Simulation summary

TiPtSi (space group P63mc); r2SCAN-L; ΔH_f -0.85 eV atom⁻¹
BaMgN₁₂ (space group F222); HSE06 hybrid DFT; ΔH_f 0.10 eV atom⁻¹
ordered Hg₀.₂₅Zn₀.₇₅S₀.₅Te₀.₅ (space group P3m1); SCAN (remark: doubtful: it includes the strain energy of another functional's geometry); ΔH_f -0.49 eV atom⁻¹
ScWF₆ (space group Fm-3m); OFR2; ΔH_f -2.74 eV atom⁻¹
Ba₂LaRuO₆ (space group P-1); WC (remark: not the ground state; doubtful: it includes the strain energy of another functional's geometry); ΔH_f -2.55 eV atom⁻¹
RbGeP (space group R3m); RPA@r2SCAN; ΔH_f -0.32 eV atom⁻¹
ZrTiPdPtSi₂ (space group I2₁2₁2₁); HSE06 hybrid DFT; ΔH_f -1.00 eV atom⁻¹
Mn3SnGe2 (space group P6/mmm); DFT (PBEsol); ΔH_f -0.14 eV atom⁻¹
zircon-type scandium vanadate (space group I4₁/amd); TPSS (remark: doubtful: it includes the strain energy of another functional's geometry); ΔH_f -2.86 eV atom⁻¹
ordered Zn₀.₂Cd₀.₈S₀.₂Se₀.₈ (space group Imm2); DFT (PBEsol); ΔH_f -0.59 eV atom⁻¹
CuAgCdGeTe₄ (space group I-4); r2SCAN-L; ΔH_f -0.20 eV atom⁻¹
Ga₃AlBP₅ (space group Imm2); r2SCAN meta-GGA; ΔH_f -0.41 eV atom⁻¹